DFT results

r²SCAN run on ZnAu2Cu (space group I4/mmm) finished: absorption of a small sphere in water (400 to 700 nm) = 30 μm²/μm³, absorption of a small sphere in water (700 to 1350 nm) = 0.52 μm²/μm³
r²SCAN run on GaV2Nb (space group P4/mmm) finished: absorption of a small sphere in water (400 to 700 nm) = 9.3 μm²/μm³, absorption of a small sphere in water (700 to 1350 nm) = 3.2 μm²/μm³
r²SCAN run on AuCu5BaP2 (space group P4/mmm) finished: absorption of a small sphere in water (400 to 700 nm) = 19 μm²/μm³, absorption of a small sphere in water (700 to 1350 nm) = 7.6 μm²/μm³
r²SCAN run on Al3Ga8Zn2 (space group Cmmm) finished: absorption of a small sphere in water (400 to 700 nm) = 4.9 μm²/μm³, absorption of a small sphere in water (700 to 1350 nm) = 1.4 μm²/μm³
r2SCAN+rVV10 run on Ti2TeSe3 (space group Pm) finished: absorption of a small sphere in water (400 to 700 nm) = 15 μm²/μm³, absorption of a small sphere in water (700 to 1350 nm) = 5.3 μm²/μm³
r²SCAN run on Sc6YLa (space group P-6m2) finished: absorption of a small sphere in water (400 to 700 nm) = 18 μm²/μm³, absorption of a small sphere in water (700 to 1350 nm) = 5.8 μm²/μm³
r²SCAN run on IrIn6 (space group P4/mmm) finished: absorption of a small sphere in water (400 to 700 nm) = 11 μm²/μm³, absorption of a small sphere in water (700 to 1350 nm) = 2.3 μm²/μm³
r²SCAN run on Cd4Ag3 (space group Immm) finished: absorption of a small sphere in water (400 to 700 nm) = 13 μm²/μm³, absorption of a small sphere in water (700 to 1350 nm) = 2.7 μm²/μm³
r²SCAN run on YMg4Ir (space group Pmma) finished: absorption of a small sphere in water (400 to 700 nm) = 22 μm²/μm³, absorption of a small sphere in water (700 to 1350 nm) = 4.6 μm²/μm³
r²SCAN run on Sn7Co2La3 (space group Cmmm) finished: absorption of a small sphere in water (400 to 700 nm) = 14 μm²/μm³, absorption of a small sphere in water (700 to 1350 nm) = 5.1 μm²/μm³
r2SCAN+rVV10 run on AuSbSe (space group Cm) finished: absorption of a small sphere in water (400 to 700 nm) = 12 μm²/μm³, absorption of a small sphere in water (700 to 1350 nm) = 3.1 μm²/μm³
r²SCAN run on Zn2MgY2 (space group P4/mbm) finished: absorption of a small sphere in water (400 to 700 nm) = 27 μm²/μm³, absorption of a small sphere in water (700 to 1350 nm) = 7.2 μm²/μm³
r²SCAN run on Sc2RuIn (space group P4/mmm) finished: absorption of a small sphere in water (400 to 700 nm) = 14 μm²/μm³, absorption of a small sphere in water (700 to 1350 nm) = 5.1 μm²/μm³
r²SCAN run on Pt4HfYSi2 (space group Amm2) finished: absorption of a small sphere in water (400 to 700 nm) = 10 μm²/μm³, absorption of a small sphere in water (700 to 1350 nm) = 4.6 μm²/μm³
r²SCAN run on AuMgO2 (space group Cmmm) finished: absorption of a small sphere in water (400 to 700 nm) = 3.4 μm²/μm³, absorption of a small sphere in water (700 to 1350 nm) = 3.0 μm²/μm³
r²SCAN run on Zr8ZnN4 (space group I4/m) finished: absorption of a small sphere in water (400 to 700 nm) = 18 μm²/μm³, absorption of a small sphere in water (700 to 1350 nm) = 5.3 μm²/μm³
r²SCAN run on MgNb3Ir4 (space group P4/mmm) finished: absorption of a small sphere in water (400 to 700 nm) = 9.7 μm²/μm³, absorption of a small sphere in water (700 to 1350 nm) = 6.2 μm²/μm³
r²SCAN run on Al5PdRh4 (space group P4/mmm) finished: absorption of a small sphere in water (400 to 700 nm) = 23 μm²/μm³, absorption of a small sphere in water (700 to 1350 nm) = 6.5 μm²/μm³
r²SCAN run on CuPtLa2Si4 (space group Amm2) finished: absorption of a small sphere in water (400 to 700 nm) = 16 μm²/μm³, absorption of a small sphere in water (700 to 1350 nm) = 5.3 μm²/μm³
r²SCAN run on RuMg2Y (space group Cmcm) finished: absorption of a small sphere in water (400 to 700 nm) = 17 μm²/μm³, absorption of a small sphere in water (700 to 1350 nm) = 6.0 μm²/μm³
r²SCAN run on Au6PdMg2 (space group C2/m) finished: absorption of a small sphere in water (400 to 700 nm) = 25 μm²/μm³, absorption of a small sphere in water (700 to 1350 nm) = 3.0 μm²/μm³
r²SCAN run on Tc2Zr3Mg (space group P4/mmm) finished: absorption of a small sphere in water (400 to 700 nm) = 9.7 μm²/μm³, absorption of a small sphere in water (700 to 1350 nm) = 4.9 μm²/μm³
r²SCAN run on Nb3CS3 (space group P21/m) finished: absorption of a small sphere in water (400 to 700 nm) = 17 μm²/μm³, absorption of a small sphere in water (700 to 1350 nm) = 4.3 μm²/μm³
r²SCAN run on InSr3Li2 (space group P-3m1) finished: absorption of a small sphere in water (400 to 700 nm) = 41 μm²/μm³, absorption of a small sphere in water (700 to 1350 nm) = 12 μm²/μm³
r²SCAN run on WRh2Pt (space group Ama2) finished: absorption of a small sphere in water (400 to 700 nm) = 5.8 μm²/μm³, absorption of a small sphere in water (700 to 1350 nm) = 2.8 μm²/μm³
r²SCAN run on Ga7Ni16Sc6 (space group Fm-3m) finished: absorption of a small sphere in water (400 to 700 nm) = 19 μm²/μm³, absorption of a small sphere in water (700 to 1350 nm) = 5.3 μm²/μm³
r2SCAN+rVV10 run on Sn4SbTe7 (space group P-3m1) finished: absorption of a small sphere in water (400 to 700 nm) = 10 μm²/μm³, absorption of a small sphere in water (700 to 1350 nm) = 4.3 μm²/μm³
r2SCAN+rVV10 run on trigonal Bi2Pt (space group P31m) finished: absorption of a small sphere in water (400 to 700 nm) = 11 μm²/μm³, absorption of a small sphere in water (700 to 1350 nm) = 3.6 μm²/μm³
r²SCAN run on AgSmAs2 (space group P4/nmm) finished: absorption of a small sphere in water (400 to 700 nm) = 17 μm²/μm³, absorption of a small sphere in water (700 to 1350 nm) = 7.3 μm²/μm³
r²SCAN run on AlRuLa2 (space group P6_3cm) finished: absorption of a small sphere in water (400 to 700 nm) = 12 μm²/μm³, absorption of a small sphere in water (700 to 1350 nm) = 5.0 μm²/μm³
r²SCAN run on AgRu2La6 (space group C2/m) finished: absorption of a small sphere in water (400 to 700 nm) = 14 μm²/μm³, absorption of a small sphere in water (700 to 1350 nm) = 5.0 μm²/μm³
r²SCAN run on PaP2 (space group P4/nmm) finished: absorption of a small sphere in water (400 to 700 nm) = 11 μm²/μm³, absorption of a small sphere in water (700 to 1350 nm) = 5.2 μm²/μm³